Simulation summary

At the rev-vdW-DF2//r2SCAN+rVV10 level, the reaction O-Nb(OEt)4* + H2O → O-Nb(OH)(OEt)3* + EtOH (co-reactant's ligand exchange; following O-H* + Nb(OEt)5 → O-Nb(OEt)4* + EtOH; the grafted Nb is bonded to one O and one OH of the surface) on hydroxylated α-cristobalite SiO₂(101) (single silanols, 4.9 OH/nm²) (1.63 nm² cell) (remark: not checked against measurements) shows an adsorption energy before reaction (negative if bound) of -0.82 eV, a reaction energy (from the separated reactants to the separated products) of 0.62 eV, a reaction energy (from the separated reactants to the separated products, at the best site found) of 0.12 eV, a reaction energy (from the separated reactants to the adsorbed products, before desorption) of -0.70 eV and a desorption energy of the gaseous product of 1.32 eV.